Lead at the tin position in orthorhombic AuSnInSe₃ in Cmcm, no. 63 (1 in every 6 substituted) was studied in HSE06, where its theoretical widest gap near the Fermi level equals 0.886 eV and its theoretical gap between filled and empty levels equals 0.886 eV. Within SCAN+rVV10, fluorine at the carbon position (site 1 of 3) in 6H-SiC (1 in every 24 substituted) (remark: doubtful) is found to have a net spin moment of the cell of 0.258 μB and a largest spin moment on one atom of 0.014 μB. Within r2SCAN, chlorine at the carbon position in orthorhombic Zr₄SiC₂ in Cmcm, no. 63 (1 in every 8 substituted) is found to have a substitution energy of 0.2 eV. Within HSE06, the (010) surface of Zr8CN2 in C2/m (3.8 Å film) is found to have a work function of 3.3 eV. The (010) facet of orthorhombic Zn₂HfO₄ in Pbam, no. 55 (4.8-Å-thick slab) was studied in SevenNet-0 (machine-learned potential), where its surface energy equals 0.4 J/m². Within r2SCAN+D3(BJ)-ATM, bromine at the sulfur position (site 2 of 3) in wurtz-stannite Ag₂CdGeS₄ (1 in every 16 substituted) (remark: doubtful: it includes the strain energy of another functional's geometry) is found to have a substitution energy of 0.8 eV. Within HSE06, the (0001) facet of rhombohedral Fe₄CoGa₂ in R3̄m, no. 166 (17.4-Å-thick slab) (remark: doubtful) is found to have a work function of 3.9 eV. Indium at the copper position in L12 AuCu₃ (1 in every 24 substituted) was studied in HSE06, where its substitution energy equals 0.0 eV. monoclinic NbI₅ in P2₁/c, no. 14 was studied in SOGGA (remark: doubtful: it includes the strain energy of another functional's geometry), where its formation energy equals -0.7 eV per atom. Experimentally, NbI5 (phase not stated) has a formation enthalpy of -64.7 kcal/mol (298 K). orthorhombic CrPdAgAu in Pmmm, no. 47 was studied in PBEsol, where its Poisson's ratio (Hill average) equals 0.338, its longitudinal speed of sound in a polycrystal equals 4.312 km/s, its transverse speed of sound in a polycrystal equals 2.132 km/s and its elastic Debye temperature equals 285.3 K. Within PBEsol, the (010) facet of monoclinic Ag₂Al in Cm, no. 8 (8.7-Å-thick slab) is found to have a work function of 4.3 eV. Within MACE-MPA-0 (machine-learned potential), a neutral tellurium monovacancy (site 6 of 8) in monoclinic MgCd₃Hg₄Te₈ in Pm, no. 6 (32-atom cell, μi = μi(pure element)) is found to have a formation energy of 1.8 eV.